Computed values

AM05 gives In2PCl [R-3m] a density of states within about 0.2 eV of the Fermi energy of 0.375 states/eV per atom.
GGA-PBE predicts that ordered Hf0.5Zr0.5C [R-3m] (-2% isotropic strain within the (0001) plane) has a density of states within about 0.2 eV of the Fermi energy of 0.145 states/eV per atom, an E_strained − E_unstrained of 17.32 meV atom⁻¹ and an average in-plane normal stress (+ tensile, − compressive) of -11.26 GPa.
RPBE gives Hf2NbO6 [P-3m1] (+1.5% uniaxial strain along [1-100], other dimensions held) a density of states within about 0.2 eV of the Fermi energy of 0.694 states/eV per atom.
LDA gives Ni2 Pt3 Ru5 [P2/m] (at the lattice parameters of Fe5Pt3Ni2) (remark: doubtful) a density of states within about 0.2 eV of the Fermi energy of 1.162 states/eV per atom.
LDA predicts that C2 Mo1 Si1 [P3m1] (remark: doubtful) has a density of states within about 0.2 eV of the Fermi energy of 0.274 states/eV per atom.
GGA-PBE predicts that Ag2 Au1 Cl6 Y1 [Fm-3m] (remark: doubtful) has a density of states within about 0.2 eV of the Fermi energy of 0.167 states/eV per atom.
LDA predicts that ordered NbS1.5Se0.5 [P3m1] has a density of states within about 0.2 eV of the Fermi energy of 0.865 states/eV per atom.
LDA gives Pt1 Te4 V1 [P2/m] (-2.4% [100] uniaxial strain) a density of states within about 0.2 eV of the Fermi energy of 0.695 states/eV per atom, a near-E_F spin polarization of 45.28 % and a highest spin moment of any atom of 1.431 μB.
GGA-PBE predicts that B2 Fe1 Ni1 [Pmc21] (-2.25% [100] uniaxial strain) (remark: doubtful) has a density of states within about 0.2 eV of the Fermi energy of 0.384 states/eV per atom.
TPSS predicts that orthorhombic PtSi [Pnma] (-2.4% biaxial strain in the (001) plane) has a density of states within about 0.2 eV of the Fermi energy of 0.259 states/eV per atom.
LDA gives CaCuOSe [Pmmm] (remark: doubtful) a density of states within about 0.2 eV of the Fermi energy of 0.298 states/eV per atom.
GGA-PBE gives H1 I1 Ni1 [P63/mmc] (remark: doubtful) a density of states within about 0.2 eV of the Fermi energy of 0.457 states/eV per atom.